{"compound": "Cr on W's site beside an adatom of H in free-standing monolayer 2H-WSe2", "method": "HSE06 hybrid DFT", "remark": "the same atoms are lower as another defect; such sites, shapes and spins missed their lab check", "distance from the Cr atom to its nearest neighbour, Se (charge +1) [Å]": 2.44, "Bader charge of the Cr atom (charge +1) [e]": 1.07, "distance from the H atom to its nearest neighbour, Se (charge +1) [Å]": 1.48, "height of the H atom above the sheet's outer atomic plane (charge +1) [Å]": 1.27, "Bader charge of the H atom (charge +1) [e]": -0.01, "distance from the Cr atom to its nearest neighbour, Se (charge 0) [Å]": 2.42}